Simulation summary

## amorphous form of InGaZnO₄, Zn atom (neighbours O at 1.89, 2.01 and 2.10 Å; H at 1.66 Å; nearest metal Ga at 3.02 Å; 1.66 Å from the defect) at an O vacancy holding one H (charge -1; as H on metal; the missing O was bonded to 1 Ga and 2 Zn; nearest metals Ga at 1.8 Å, Zn at 2.1 Å, In at 2.5 Å, Zn at 3.0 Å and Zn at 3.4 Å)
HSE06 ΔSCF on r2SCAN geometries results
remark: not checked against measurements; a learned potential made the glass; metals trap two of the electrons, and in HSE06 such forms are almost never as stable as charge +1; includes a lasting rearrangement of the glass; without the cell's charged background, about 0.2 eV higher per unit of positive charge
core-electron binding energy shift ΔCEBE of Zn 2p from the Zn mean in the defect-free film: 0.52 eV

## quartz (silicon dioxide) [P3₂21], Hᵢ–Ga_Si center, charge -1, spin 1/2, about C1 symmetry, nucleus: Si with 4 O at 1.57 to 1.63 Å, 3.23 Å from the atom with the most spin
HSE06 results
remark: this charge is never the stable one; the isotropic part lacks core polarization
²⁹Si HFC Axx (principal value of smallest magnitude): -13.8 MHz
²⁹Si hyperfine parameter A2 (principal values ordered by magnitude): -14.2 MHz
²⁹Si HF tensor principal value Aii (largest in magnitude): -18.2 MHz